First-principles data

1. AgZnScF6 (0001) (P-31c), terminated by a half-occupied layer of Ag over 3 F, from the bulk band edges: r2SCAN meta-GGA ionization potential 6.49 eV
2. SrGa2S4 (Cccm), (011) surface, ending in 2 S over Ga, from the bulk band edges: HSE06 hybrid DFT ionization potential 7.07 eV
3. Ag2ZnSiO4 (011) (Pc), terminated by a half-occupied layer of Ag over Ag and O, from the bulk band edges: HSE06 hybrid DFT ionization potential 6.25 eV
4. C2H6KN4O4P (010) (Fdd2), terminated by H (out of NH) over NH (out of NH2), CO, O, H (out of NH2), NH, KP, N (out of NH) and NH2, from the bulk band edges: HSE06 hybrid DFT ionization potential 6.69 eV